DFT results

Within r2SCAN, Ti<sub>3</sub>Si (No. 86) (at 300 K) is found to have a median free path (heat carriers) of 68 nm, a median speed (heat carriers) of 3.6 km/s and a median lifetime (heat carriers) of 17 ps.

InYLa<sub>2</sub>O<sub>6</sub> (No. 14) (at 300 K) was studied in r2SCAN, where its median free path (heat carriers) equals 31 nm, its median speed (heat carriers) equals 2.7 km/s and its median lifetime (heat carriers) equals 10 ps.